First-principles data

According to DD-RSH-CAM, AgBa2FO2 (space group No. 166) has a calculated band gap of 5.58 eV.
According to vdW-DF3-opt1, rhombohedral graphite (carbon) (space group No. 166) has a calculated band gap of 0.00 eV. Experimentally, C (diamond, Fd-3m) has a band gap of 5.48 eV (CVD).
According to r²SCAN, CuO4P (space group No. 82) (on the lattice of CuAsO4) has a calculated band gap of 0.33 eV.
At the HSE level, ordered Cs0.5K1.5S (space group No. 115) shows a calculated band gap of 2.90 eV.
At the HSE level, AlBaGeSr (space group No. 38) shows a calculated band gap of 0.00 eV.
At the HSE level, C3Si2Ti (space group No. 156) (+1% biaxial strain in the (10-10) plane) shows a calculated band gap of 1.82 eV.
At the HSE level, NaLi2LaP2 (space group P-3m1) shows a calculated band gap of 1.22 eV.
At the HSE12s level, ZrMoSi (space group P-62m) shows a calculated band gap of 0.00 eV.
According to HSE, NiSc3Zn2 (space group No. 123) has a calculated band gap of 0.00 eV.
According to HSEsol, Si4C3Ge (space group P-43m) (at 1.5 GPa) has a calculated band gap of 0.00 eV.
According to r²SCAN, Ni2In3 (space group P-3m1) has a calculated band gap of 0.00 eV.
According to HISS+SOC, BaSr5Si2O10 (space group Fmm2) (-1.2% biaxial strain in the (001) plane) has a calculated band gap of 6.10 eV.
At the GGA-PBEsol level, CdMg2Te4Zn (space group No. 8) (+0.75% uniaxial strain along [010]) shows a calculated band gap of 1.40 eV.
At the GGA-PBEsol level, MnP-type nickel monosilicide (space group No. 62) (+3% biaxial strain in the (001) plane) shows a calculated band gap of 0.00 eV. Experiment gives unstrained NiSi (Pnma) a band gap of 0 eV (metallic, no gap).
According to GGA-PBEsol, As3Ga3InP (space group No. 6) has a calculated band gap of 0.34 eV.
According to HSE03+SOC, Ag3AuBi4Sr4 (space group No. 8) has a calculated band gap of 0.00 eV.
According to LAK, Ir2MgTa (space group No. 225) has a calculated band gap of 0.00 eV.
According to DFT-LDA, ordered MgS0.5Te0.5 (space group No. 160) has a calculated band gap of 1.29 eV.
At the SCAN+rVV10 level, AuSn2Sb (space group R-3m) shows a calculated band gap of 0.00 eV.
According to r²SCAN, SeO2 (space group P41212) has a calculated band gap of 2.88 eV.
According to LAK, InLa7 (space group No. 225) has a calculated band gap of 0.00 eV.
At the HSE level, CdPd2V (space group No. 123) (on the lattice of MgVPd2) shows a calculated band gap of 0.00 eV.
According to HSE, tristrontium dibismuthide (space group No. 164) has a calculated band gap of 0.69 eV.
According to HSE, AgF6KZr (space group No. 149) (at 5 GPa) has a calculated band gap of 5.29 eV.